Calculated properties

An O atom (of a hydroxyl; neighbours Zn at 2.21 Å (which has 4 O), In at 2.26 Å (6 O), In at 2.43 Å (6 O); H at 0.973 Å; 0.97 Å from the defect) at interstitial H (charge +1; as a hydroxyl; nearest metals Zn at 2.6 Å, In at 2.6 Å, In at 2.7 Å, Ga at 3.3 Å and Ga at 3.6 Å) in low-density a-InGaZnO4 model with ρ = 4.75 g·cm⁻³ was studied in LAK ΔSCF on r2SCAN geometries (remark: a learned potential made the glass; includes a lasting rearrangement of the glass; without the cell's charged background, about 0.2 eV higher per unit of positive charge), where its O 1s core-level shift (CLS) from the mean O binding energy in the pristine film equals 1.72 eV.
Within HSE06 ΔSCF on r2SCAN geometries, an O atom (neighbours Ga at 1.85 Å (which has 4 O), Ga at 1.88 Å (4 O), Zn at 1.93 Å (4 O); 2.44 Å from the defect) at interstitial H (charge -1; as H on metal; nearest metals In at 1.8 Å, Ga at 1.8 Å, In at 3.1 Å, Ga at 3.1 Å and In at 3.4 Å) in amorphous 3:1:1 indium-gallium-zinc oxide (remark: not checked against measurements; a learned potential made the glass; usually not the lowest form at this charge; without the cell's charged background, about 0.2 eV higher per unit of positive charge) is found to have an O 1s core-level shift (CLS) from the mean O binding energy in the pristine film of 0.06 eV.
As on Al's site in alpha-Al2O3 [R-3c] (charge +2, atom: O with 1 As at 1.80 Å and 3 Al at 1.93 to 2.12 Å, 1.8 Å from the defect) was studied in r2SCAN ΔSCF (remark: such values missed their lab check), where its O 1s XPS chemical shift relative to the defect-free host equals 1.70 eV, its initial-state O 1s binding-energy shift with respect to the pristine crystal equals 2.17 eV and its final-state term of the O 1s CLS (referenced to the defect-free bulk) equals -0.47 eV.
Within PBEsol ΔSCF on r2SCAN geometries, Ga on the Hf site complexed with Si on the Hf site in ordered Hf0.5Zr0.5O2 [No. 7] (polar orthorhombic phase, Hf and Zr in alternate (001) planes, charge -1, atom: O with 1 Si at 1.66 Å, 1 Ga at 1.93 Å and 1 Zr at 2.23 Å, 1.7 Å from the defect) (remark: such values missed their lab check) is found to have an oxygen 1s core-electron binding energy minus its value at the same site in the defect-free lattice of 0.86 eV and an O 1s core-level shift with respect to the site-averaged pristine bulk value of 0.63 eV.
An O atom (neighbours Ga at 1.89 Å (which has 4 O), Ga at 1.90 Å (5 O), Zn at 2.01 Å (4 O), Zn at 2.45 Å (5 O)) in a-GaZnO (Ga:Zn = 1:2) (quenched structure 1, no defects) was studied in LAK ΔSCF on r2SCAN geometries (remark: not checked against measurements; a learned potential made the glass), where its O 1s core-level shift (CLS) from the mean O binding energy in the pristine film equals 0.00 eV.
An O atom (bonded to 1 P at 1.61 Å and 1 Si at 1.62 Å with an angle of 143°; bonded to the added P; 4.2 Å into the amorphous SiO2 from the interface) at a Si dangling bond (backed by three O) with P in place of the Si (charge 0; 3.1 Å into the amorphous SiO2 from the interface) in a stack of SiO2 on Si(001) was studied in PBEsol ΔSCF on HSE06 geometries (remark: atoms' shifts narrowly missed their lab check; one small model of the interface), where its change in the same atom's O 1s binding energy on introducing the defect equals 0.08 eV, its O 1s chemical shift due to initial-state effects, relative to the same atom in the defect-free system equals 0.35 eV and its ΔEB^final(O 1s), screening term only, vs. the same atom without the defect equals -0.27 eV.
An O atom (bonded to 1 Ti at 2.25 Å and 4 Hf at 2.27 to 2.50 Å; 2.2 Å into the monoclinic HfO2(010) from the electrode's outer plane) in a stack of monoclinic HfO2(010) between TiN(001) electrodes was studied in PBEsol ΔSCF on r2SCAN geometries (remark: atoms' shifts narrowly missed their lab check; one small model of the interface; the stack has a lower, rebuilt form; the shift's zero is unsure by a few tenths of an eV), where its core-level shift (CLS) of O 1s from its mean binding energy in (010)-oriented monoclinic HfO2 between 3 and 5.5 Å from the metal equals 0.15 eV, its initial-state O 1s CLS vs. the mean line in m-HfO2(010) 3–5.5 Å from the metal equals 0.52 eV and its final-state contribution to the O 1s core-level shift relative to the mean line 3 to 5.5 Å from the metal in monoclinic HfO2(010) equals -0.37 eV.
An O atom (bonded to O, and to 2 Rh of the surface) of intact adsorbed O2 on bare Rh(111) (coverage 1.01 per nm²) was studied in PBEsol ΔSCF on r2SCAN+rVV10 geometries (remark: not checked against measurements), where its O 1s BE shift from O with 2 bonded H neighbors in H2O vapor (WF of the adsorbate-free surface added) equals -3.06 eV.
Within PBEsol ΔSCF on HSE06 geometries, an O atom (bonded to 2 Ge at 1.74 to 1.75 Å with an angle of 142°; 5.0 Å into the amorphous GeO2 from the interface) in a stack of GeO2 on Ge(001) (model 2) (remark: atoms' shifts narrowly missed their lab check; one small model of the interface) is found to have an oxygen 1s binding energy minus its average over the interior of the amorphous GeO2 layer of -0.13 eV, an O 1s BE shift due to initial-state effects, relative to the average BE inside the a-GeO2 layer of -0.09 eV and a total minus initial-state O 1s core-level shift (both relative to the mean line inside the amorphous GeO2) of -0.04 eV.
Within PBEsol ΔSCF on HSE06 geometries, an O atom (bonded to 3 Al at 1.75 to 1.97 Å; 2.1 Å from the defect's centre; 3.2 Å into the amorphous Al2O3 from the interface at the Ga face (0001) of GaN) at an O vacancy (charge +2; 3.6 Å into the amorphous Al2O3 from the interface at the Ga face (0001) of GaN) in a stack of Al2O3 on GaN(0001) (remark: atoms' shifts narrowly missed their lab check; one small model of the interface; the glass has partly ordered; includes a wider rearrangement of the stack) is found to have an O 1s core-level shift with respect to the mean binding energy in the interior of a-Al2O3 without the defect of 0.32 eV, an initial-state (IS) core-level shift ΔEIS of O 1s, with the mean binding energy inside the defect-free amorphous Al2O3 taken as zero of 0.52 eV and an O 1s CLS, screening part (ref. mean line inside defect-free a-Al2O3) of -0.20 eV.
Within HSE06 ΔSCF on r2SCAN geometries, Pd on the Sn site in cassiterite (tin dioxide) (charge 0, atom: O with 1 Pd at 2.02 Å and 2 Sn at 2.07 Å, 2.0 Å from the defect) (remark: such values missed their lab check) is found to have an O 1s XPS chemical shift relative to the defect-free host of -0.09 eV.
A F interstitial defect in α-quartz silica [No. 154] (charge -1, atom: O with 2 Si at 1.58 to 1.73 Å, 3.4 Å from the defect) was studied in r2SCAN ΔSCF (remark: such values missed their lab check), where its O 1s XPS chemical shift relative to the defect-free host equals -2.30 eV, its initial-state O 1s binding-energy shift with respect to the pristine crystal equals -2.14 eV and its final-state term of the O 1s CLS (referenced to the defect-free bulk) equals -0.16 eV.